a-InZnO (In:Zn = 1:2), O atom (neighbours Zn at 1.90 Å (which has 4 O), Zn at 2.07 Å (4 O), In at 2.24 Å (5 O), In at 2.26 Å (6 O)), quenched, defect-free, sample ID 4, 1 eV broadening applied, energy calibrant: measured ZnO peak; LAK with a full core hole on r2SCAN geometries (remark: such values missed their lab check; a learned potential made the glass); rising-edge energy at 0.25 Mb in the O K-edge absorption spectrum 531.58 eV; O K-edge XAS centroid (528–548 eV) 538.25 eV; energy position of peak 1 of 3 in the O K-edge X-ray absorption near-edge structure 533.1 eV; energy of the 2nd of 3 maxima in the oxygen K-edge X-ray absorption spectrum 537.3 eV; photon energy at the 3rd of 3 O K-edge absorption maxima 545.4 eV
MgO(100) after 11.4 per nm² O-to-2 F replacements on the bare surface, recoil ejection of Mg from the surface, Mg recoil perpendicular to and away from the surface, site 0.45 Å below the outermost atom, 5 Mg–F surface bonds, cell area 1.41 nm², 0 K; PBEsol on r2SCAN geometries (remark: not checked against measurements); frozen-geometry removal energy E_rem of neutral Mg 12.95 eV
lone Mo adatom on two epitaxial Pd monolayers strained to the in-plane lattice of the underlying Cu(100); RPBE (remark: not checked against measurements; it may sink or react before it hops; the adatom is partly embedded, or the surface buckles under it; probably depends on the cell's size; functionals disagree on its spin; the added element's arrangement is assumed); surface exchange barrier 0.215 eV
interstitial H near the interface of Al2SiO5 on GaN(0001), 3.3 Å into the amorphous Al2SiO5 from interface 2, the N face, (000-1), of GaN against Al2SiO5, bonded to 1 O at charge +1, bonded to 2 Al at charge -1; HSE06 (remark: one site in one model); total spin magnetisation in charge state +1 0.00 μB; shortest bond length of the H atom, to O, charge state +1 0.979 Å; IAO charge of the H atom, charge state +1 0.41 e
amorphous indium gallium zinc oxide with an atomic ratio of In:Ga:Zn = 5:1:6, O atom (neighbours Zn at 1.91 Å (which has 4 O), In at 2.06 Å (5 O), In at 2.16 Å (6 O)), quenched, defect-free, sample ID 7, 1 eV broadening applied, energy calibrant: measured ZnO peak; r2SCAN with half a core hole (remark: such values missed their lab check; a learned potential made the glass); rising-edge energy at 0.25 Mb in the O K-edge absorption spectrum 531.47 eV; O K-edge XAS centroid (528–548 eV) 538.28 eV; energy position of peak 1 of 3 in the O K-edge X-ray absorption near-edge structure 534.1 eV; energy of the 2nd of 3 maxima in the oxygen K-edge X-ray absorption spectrum 536.9 eV; photon energy at the 3rd of 3 O K-edge absorption maxima 539.0 eV
Janus monolayer of SnS-type Sn2SeTe with the SnSe half above and the SnTe half below, PE phase, fixed FE cell; PBEsol (remark: not checked against measurements); energy referenced to the polar state 13.85 meV per 4-atom cell
isolated Al(ads) on biaxially strained Rh(111) (ε = −1.5%, compressive); r2SCAN+rVV10 (remark: not checked against measurements; the slab's magnetism may be an artefact); lowest hopping diffusion barrier 0.193 eV
loss of one H atom from adsorbed CH3CH2I to the Co(0001) surface, leaving CH2CH2I* and H*; optB88-vdW//rev-vdW-DF2 (remark: the same calculation in rev-vdW-DF2 missed its lab check; the path may rise further; only an estimate, as no saddle converged; a reactant or product has no intact minimum; further bonds break past the saddle); activation barrier relative to the adsorbed reactant 0.30 eV; transition-state energy relative to the gas-phase reactant -0.77 eV
Be-Hf co-doped wurtzite GaN with 4.17% Be and 4.17% Hf on the cation sites, no applied stress, one SQS realization with cell contents Ga44Be2Hf2N48; HSE06 (remark: not checked against measurements); low-frequency dielectric constant for E ⊥ c, clamped cell 9.55; κ_33 (static, fixed strain) 10.72
layered hexagonal (held flat) GaN with Mg on 8.33% of the cation sites and Ti on 8.33% of the cation sites, clamped to the wurtzite phase's (0001) plane at -2% biaxial strain, one quasi-random Ga40Mg4Ti4N48 cell; r2SCAN+rVV10; mean Bader charge on Ga atoms 1.69 e; mean Bader charge on Mg atoms 1.70 e; mean Bader charge on Ti atoms 2.05 e; mean Bader charge on N atoms -1.72 e
monoclinic HfO2(010) between TiN(001) electrodes, added O atom (bonded to 6 Ti at 2.18 to 2.21 Å; 4.2 Å into the electrode from the electrode's outer plane) at O on N's site (4.2 Å into the electrode from the electrode's outer plane) in a stack; PBEsol ΔSCF on r2SCAN geometries (remark: atoms' shifts narrowly missed their lab check; one small model of the interface; the stack has a lower, rebuilt form; the shift's zero is unsure by a few tenths of an eV; includes this model's interface dipole); binding-energy shift of the O 1s photoelectron line from its mean position in defect-free m-HfO2(010) at 3–5.5 Å from the metal 0.07 eV; frozen-orbital (initial-state) contribution to the O 1s BE shift relative to the mean line of defect-free monoclinic HfO2(010) at 3–5.5 Å from the metal 0.85 eV; O 1s core-level shift due to final-state effects, taking as reference the mean line 3 to 5.5 Å from the metal in the defect-free monoclinic HfO2(010) film -0.78 eV
molecular O2 interstitial defect in amorphous InGaO (In/Ga = 3/1), mean over sites beside voids; HSE06 (remark: a learned potential made the glass; not checked against measurements, and a related check on crystals missed); trap depth E_c − E_t (0/-2) 0.40 eV; trap depth E_c − E_t (0/-1) 0.58 eV; trap depth E_c − E_t (-1/-2) 0.23 eV
reactant complex of the gas-phase ligand exchange Mo(N(CH3)2)4 + Al(CH3)3 → Mo(N(CH3)2)3(CH3) + Al(N(CH3)2)(CH3)2, total electron spin 0; PW6B95-D3(BJ)//ωB97X-D3(BJ) (ωB97X-V for some structures) (remark: not checked against measurements; spin-contaminated); H(298 K) − ΣH(free reactants, 298 K) -105.8 kJ/mol
ZrF4(-111) in the β phase, reaction Zr* + 4 F* + SiH4(g) → Zr vacancy + ZrHF3(g) + SiH3F(g) at a top Zr atom (originally bonded to 6 F), 1.80 nm² surface cell; ωB97M-V//r2SCAN+rVV10 (remark: r2SCAN+rVV10 missed its lab check on which materials etch); total reaction energy per atom removed 3.75 eV
amorphous GeS2, reaction S-S + CH3OH → S-OCH3 + H-S of one molecule with one S-S bond, at one 2.05 Å bond picked as typical, with the attacked S bonded to 1 S and 1 Ge, and the leaving S to 1 S and 1 Ge at an angle of 93° to the bond; transition-state theory on r2SCAN+rVV10 (remark: not checked against measurements; a learned potential made the glass; the highest of 2 saddles; no tunnelling or back reaction); common logarithm of the preexponential factor A in s⁻¹ (T = 25 °C, zero-point contribution included) 14.7; base-10 logarithm of the unimolecular rate constant in s⁻¹ for reaction of the pre-reactive complex at 400 °C -4.8; decadic logarithm of the rate in s⁻¹, normalised per bond, with the dissolved molecules in equilibrium with 1 bar of gas at 400 °C -11.3; common logarithm of the preexponential factor A in s⁻¹ (T = 400 °C, zero-point contribution included) 13.8; base-10 logarithm of the unimolecular rate constant in s⁻¹ for reaction of the pre-reactive complex at 900 °C 2.9; decadic logarithm of the rate in s⁻¹, normalised per bond, with the dissolved molecules in equilibrium with 1 bar of gas at 900 °C -4.3
oxidation of the Si–H bond in the silicon cluster model Si(SiH3)3–H by aqueous H2O2, one-step oxidation at an etchant concentration of 1 mol/L, without further explicit waters; PBE0-D3(BJ)/SMD//B3LYP-D4 (remark: this method missed its lab check; a closed shell was kept, though an open one is lower); TS free energy vs. isolated reactants (Si-O and H-O made, Si-H and O-O broken, with H transfer) at 25 °C 141.9 kJ/mol
hydroxylated β-Ga2O3(010), with 5.8 terminal OH and 5.8 bridging OH per nm², Ga atom (in C4H10Ga; bonded to 2 C, and to 2 O of the surface) of the adsorbed product of the step O-H* + GaEt3 → O-GaEt2* + C2H6, coverage 0.73 per nm²; HSE06 ΔSCF on r2SCAN+rVV10 geometries (remark: not checked against measurements; the product may have lower forms); ΔBE Ga 2p3/2 vs. isolated GaEt3 molecule (Ga bonded to 3 C) -0.68 eV
first-order saddle point on the gas-phase ligand-exchange pathway from WHCl5 + BH3 to WH2Cl4 + BH2Cl, step 2 of 2 on the singlet surface; ωB97X-V; B-Cl bond distance (bond that forms during the reaction) 1.79 Å; B-Cl MBO (bond formed on reaction) 1.12
aqueous oxidation of an edge SiH2-Si linkage in an H-terminated 10-atom Si cluster that represents the (100) surface, by H2O2 in the presence of the F⁻ ion, microsolvated by 3 additional waters, 1 M etchant with its components preassociated, oxidation via a stepwise route; ωB97M-V/C-PCM//B3LYP-D4 (remark: this method missed its lab check; the change with temperature is unreliable); log10(k_Eyring/s⁻¹) per bond at 80 °C with 1 mol/L pre-associated etchant -2.5
reaction of InH(CH3)2 with H2 to form InH2(CH3) and CH4 in the gas phase; transition-state theory with Eckart tunneling on r2SCAN-D4//ωB97X-D3(BJ) (remark: the same calculation in ωB97M-V missed its lab check on rates); log10 of the high-pressure-limit rate constant (cm³ molecule⁻¹ s⁻¹) at 100 °C -28.6; log10 of the high-pressure-limit rate constant (cm³ molecule⁻¹ s⁻¹) at 200 °C -25.3; log10 of the high-pressure-limit rate constant (cm³ molecule⁻¹ s⁻¹) at 300 °C -23.0; log10 of the high-pressure-limit rate constant (cm³ molecule⁻¹ s⁻¹) at 400 °C -21.3
Ta4N3 [I4/mmm, no. 139], interstitial F atom (F_i), alternative low-energy site, F kicks out a host N atom and occupies its site, coordinated by 5 Ta and 4 N, 0.66 Å from the nearest ideal N position, with host N displaced off-lattice; r²SCAN; nearest F–Ta separation 2.06 Å; nearest F–N separation 2.59 Å
model 3 of the SiO2/Si(001) interface, Si atom (bonded to 1 H at 1.49 Å and 3 Si at 2.27 to 2.36 Å; bonded to the added H; 2.0 Å into the Si from the interface) at a Si vacancy with added H (charge +1; 3.1 Å into the Si from the interface) in a stack; HSE06 ΔSCF (remark: atoms' shifts narrowly missed their lab check; one small model of the interface; atoms move off their sites; the frozen core made Si's shifts 12% too large in test molecules); Si 2p core-level binding-energy shift ΔE_B from the average peak position inside the pristine silicon 0.10 eV
(0001) face of GaN with three quarters of its outermost gallium atoms bound to OH and the remainder to H2O, surface O atom (bonded to H and Ga, and to Al of the adsorbate; donating an H bond to O; level with the adsorbate-free surface's top heavy atom; one of 2 alike) beside the adsorbed product of the step O-H* + AlMe3 → O-AlMe2* + CH4, areal coverage of 0.95 per square nanometer; r2SCAN ΔSCF on r2SCAN+rVV10 geometries (remark: its lab check passed, but had no case like this; the slab has an unscreened polarization field; the surface is metastable, as it has a lower form; the slab's own field lowers the top's lines by roughly 0.2 eV against the substrate's; the product may have lower forms); O 1s core-level binding energy (CLBE, from the surface's pre-adsorption vacuum level, aligned to one measured peak) 536.99 eV
amorphous In-Ga-Zn oxide (In:Ga:Zn = 2:3:1), O atom (bonded to 1 In, 1 Ga and 1 Zn; 3.07 Å from the defect) at interstitial H (charge -1; as H on metal; nearest metals Zn at 1.6 Å, Zn at 1.8 Å, In at 2.6 Å, Ga at 3.1 Å and Ga at 3.4 Å); HSE06 on r2SCAN geometries (remark: such values missed their lab check; a learned potential made the glass; usually not the lowest form at this charge; includes a lasting rearrangement of the glass); C_Q(¹⁷O) 4.34 MHz
surface reaction ZrF4* + H* → ZrF3* + HF* on D0₂₃-structured ZrAl3(110) terminated by Al; r2SCAN+rVV10//rev-vdW-DF2 (remark: the same calculation in rev-vdW-DF2 missed its lab check; a lower minimum lies just before the saddle); activation barrier with respect to the separately adsorbed reactants 3.34 eV
amorphous indium gallium zinc oxide with an atomic ratio of In:Ga:Zn = 1:4:1, Zn atom (bonded to 5 O; 2.60 Å from the defect) at an O vacancy holding one H (charge +1; as H on metal; the missing O was bonded to 3 Ga and 1 Zn; nearest metals Ga at 1.8 Å, Ga at 2.0 Å, Ga at 2.4 Å, Zn at 2.6 Å and Ga at 3.6 Å); r²SCAN (remark: not checked against measurements; a learned potential made the glass; without the cell's charged background, about 0.2 eV higher per unit of positive charge; with the core hole its sign may differ); initial-state ΔBE(Zn 1s) vs. the Zn mean in the defect-free film 0.49 eV; initial-state chemical shift of the Zn 1s XPS binding energy from the same atom's defect-free value 0.19 eV
monoclinic ZrO2 [P2_1/c, no. 14], Sr-on-Zr substitution (Sr_Zr), total magnetic moment 1 μB for q = -1 and 0 μB for q = -2; DD-r2SCAN (remark: one charge is never the lowest (negative U); such values missed their lab check); effective phonon energy at charge -1, -1/-2 configuration coordinate 36 meV; Franck–Condon relaxation energy in charge state -2 after a vertical transition from charge state -1 1.70 eV; Huang–Rhys factor in charge state -2, starting from the geometry of charge state -1 42; effective phonon energy at charge -2, -1/-2 configuration coordinate 36 meV; emission FWHM at 0 K for electron capture in charge state -1 0.68 eV
reaction Ni(acac)2(g) + Si2H6(g) → Ni(s) + 2 SiH3OC(CH3)(CHC(CH3)(O))(g), acac: acetylacetonate; ωB97M-V with measured sublimation enthalpies (remark: this method missed its lab check); ΔH(298 K) of reaction -1.39 eV
Si3N4-on-silicon system with (001) substrate orientation, Si atom (bonded to 1 H at 1.56 Å and 3 Si at 2.30 to 2.37 Å; bonded to the added H; 2.7 Å into the Si from the interface) at interstitial H (charge +1; 2.2 Å into the Si from the interface) in a stack; r2SCAN ΔSCF on HSE06 geometries (remark: atoms' shifts narrowly missed their lab check; one small model of the interface; the frozen core made Si's shifts 12% too large in test molecules); Si 2p BE shift vs. the same atom without the defect 1.01 eV
amorphous In-Ga-Zn oxide (In:Ga:Zn = 3:1:1), O atom (bonded to 1 In, 1 Ga and 1 Zn; 2.58 Å from the defect) at interstitial H (charge -1; as H on metal; nearest metals In at 1.9 Å, In at 2.0 Å, Zn at 2.7 Å, Ga at 2.9 Å and In at 3.4 Å); r²SCAN (remark: such values missed their lab check; a learned potential made the glass; usually not the lowest form at this charge); C_Q(¹⁷O) 5.51 MHz; η (EFG) 0.27
amorphous indium gallium zinc oxide with an atomic ratio of In:Ga:Zn = 5:1:3, O atom (neighbours Ga at 1.85 Å (which has 4 O), Zn at 2.04 Å (4 O), In at 2.11 Å (5 O), Zn at 2.26 Å (4 O); 3.52 Å from the defect) at an O vacancy (charge +2; the missing O was bonded to 1 In, 1 Ga and 1 Zn; nearest metals Ga at 1.8 Å, Zn at 2.1 Å, In at 2.4 Å, Zn at 3.3 Å and In at 3.4 Å); r²SCAN (remark: such values missed their lab check; a learned potential made the glass); C_Q(¹⁷O) -2.71 MHz; η (EFG) 0.80
amorphous Ti54Al36O10 (a-Ti54Al36O10), quenched from the melt; PBEsol (remark: a learned potential made the glass); density 4.00 g/cm^3